First-principles data

When a surface Pt atom (bonded to H and 9 Pt, and to Si of the adsorbate; 0.2 Å above the adsorbate-free surface's top heavy atom; one of 6 alike) beside reacted trisilylamine (split into H3NSi3 (on Pt) and 6 × H (on Pt)) on bare (111)-oriented platinum surface (0.94 nm⁻² coverage) is calculated with RPBE ΔSCF on r2SCAN+rVV10 geometries (remark: its lab check passed, but had no case like this; other products may be lower), the Pt 4f7/2 core-level binding energy (CLBE, Fermi-level reference, aligned to one measured peak) is 71.70 eV and the XPS chemical shift of Pt 4f7/2 from the substrate component is 0.64 eV.